Computed values

According to PET-OMAD-S+D3(BJ) (machine-learned potential), InSeBr (P63mc) (remark: doubtful: the cell is unstable against strain in DFT) has a VRH shear modulus G of 13.63 GPa, a Young's modulus E in the Hill approximation of 35.69 GPa, an elastic stiffness c11 of 69.77 GPa, an elastic stiffness c12 of 36.65 GPa, an elastic stiffness c13 of 14.48 GPa and an elastic stiffness c33 of 35.80 GPa.